Simulation summary

PET-OMat-S (machine-learned potential) run on Al3GaB2AsP5 (Cm) finished: longitudinal speed of sound in a polycrystal = 7.443 km/s, transverse speed of sound in a polycrystal = 4.339 km/s, elastic Debye temperature = 547.7 K
DFT (PBE) run on TaBiBa2O6 (Pm), neutral H interstitial defect (H_{i}), simulation box of 30 atoms finished: largest shift of a host atom = 0.660 Å
DFT (PBEsol) run on FeAsCl (Pmn21), (010) surface, 11.4 Å film (remark: doubtful) finished: surface energy = 1.8 J/m2
revTPSS run on AlGaAs2 (P1), Sn at the Al position (Sn_{Al}) (site 1 of 3), substituted fraction x = 1/6 finished: theoretical widest gap near the Fermi level = 0.608 eV, theoretical gap between filled and empty levels = 0.000 eV
HSE06 hybrid DFT run on YScInN3 (P3m1), (11-20) surface, 6.7 Å film finished: electron affinity = 2.5 eV
PBE+D3(BJ) run on InGaSe2 (R3m), neutral Ga vacancy, 28-atom cell finished: mean outward shift of the defect site's first shell of neighbours = -0.562 Å, largest shift of a host atom = 1.217 Å
DFT (PBE) run on cubic gallium mononitride (110) surface, film thickness 4.8 Å finished: theoretical band gap = 1.2 eV; vs observed: bulk GaN (zincblende, F-43m): band gap 3.23 eV (direct, modulated photoreflectance)
SevenNet-0 (machine-learned potential) run on palladosilicide (dipalladium silicide), (10-10) face, film thickness 11.2 Å finished: surface energy = 1.0 J/m2
optB88-vdW run on rock-salt hafnium(IV) carbide (Fm-3m) finished: density of states within about 0.4 eV of the Fermi level = 0.140 states/eV per atom
HSE06 hybrid DFT run on Mg6S4SeTe (P3m1), Cl at the S position (Cl_{S}) (site 2 of 4), substituted fraction x = 1/16 finished: theoretical widest gap near the Fermi level = 1.926 eV, theoretical gap between filled and empty levels = 0.000 eV
PBE+D3(BJ) run on Sn3S5Se (Cm), As at the S position (As_{S}) (site 5 of 5), doped with 20% arsenic finished: lattice constant a = 12.67 Å, lattice constant b = 3.711 Å, lattice constant c = 8.629 Å, mean distance from the doped site to its 3 nearest neighbours = 2.761 Å, change in volume per atom = -3.386 %
DFT-LDA run on nickelous bromide (NiBr2) (R-3m) (remark: doubtful: it includes the strain energy of another functional's geometry) finished: energy of formation = -0.6 eV/atom; vs observed: formation enthalpy -51.8 kcal/mol (CdCl2 type, 298 K)
DFT (PBEsol) run on ZnHgTe2 (R3m) finished: lattice constant a = 4.448 Å, lattice constant c = 43.74 Å
DFT (PBEsol) run on NiAs-type MnSb (P63/mmc), (10-10) surface, 7.1 Å film finished: net moment = 1.7 μB/atom
DFT (PBEsol) run on AlInCu2O4 (10-10) surface (P-3m1), film thickness 10.6 Å finished: surface energy = 0.5 J/m2
DFT (PBEsol) run on BaSeS (Cc) finished: theoretical smallest direct gap = 1.064 eV